formula  symmetry  case  theory  result
cubic RbMgCl<sub>3</sub>  -  -0.5% (110) biaxial strain  DFT-r2SCAN  lowest q = 0 optical phonon frequency ν<sub>opt</sub> (minus sign if imaginary) 73.34 1/cm; ⟨ε<sub>∞</sub>⟩ 2.715; polarization-averaged long-wavelength refractive index 1.648
InGa<sub>2</sub>AlN<sub>2</sub>As<sub>2</sub>  Pm, monoclinic  pressure: 4 GPa  DFT-r2SCAN  lowest q = 0 optical phonon frequency ν<sub>opt</sub> (minus sign if imaginary) 52.71 1/cm